Simulation summary

- FeV2O6 (C2/m): DFT (PBEsol) mean distance d_avg of the 6 nearest atoms from the Fe site 2.036 Å
- BiFe2SbO6 (Cm): DFT (PBE) mean distance d_avg of the 6 nearest atoms from the Fe site 2.193 Å